otherwise clean GaN(10-10), band of the bend of GaH bonded to three N (mixed with the antisymmetric Ga-N stretch of NH bonded to three Ga; skeletal bend at NH bonded to three Ga; one mode per cell) at the reacting site before the step H* + H* → H2(g) (at two bonded surface atoms (Ga-H and N-H)), 1.3 nm² per periodic cell by rev-vdW-DF2 -> harmonic vibrational wavenumber ν̃ 618 cm^-1
monoclinic Ga2O3, Be_Ga center, charge +1, spin 1, on the Ga site with 4 O at a mean 1.84 Å, about C1 symmetry, nucleus: Ga with 6 O at 1.92 to 2.15 Å, 2.15 Å from the atom with the most spin, mean of 2 alike by r2SCAN on HSE06 geometries (remark: a lower, rearranged state exists) -> ⁶⁹Ga quadrupolar coupling constant C_Q 25.1 MHz, site spin magnetisation (Voronoi-cell integration) -0.007 electrons
an O vacancy with added N near the interface of HfO2 on GaN(0001), 0.8 Å into the amorphous HfO2 from interface 1, the Ga face, (0001), of GaN against HfO2 by HSE (remark: one site in one model; shallow levels aren't counted; includes a wider rearrangement of the stack; a more oxidized form may be more stable) -> stable defect charge at E_F − E_V = 0, with E_V that of GaN 3 e, stable charge state for the Fermi level at the GaN conduction band minimum -1 e
an O dangling bond (backed by one Si) with added H near the interface of SiO2 on 3C-SiC(001), 3.6 Å into the amorphous SiO2 from interface 1 by HSE (remark: one site in one model; shallow levels aren't counted; a lower structure may be missing) -> stable charge across the gap of 3C-SiC 0.00 e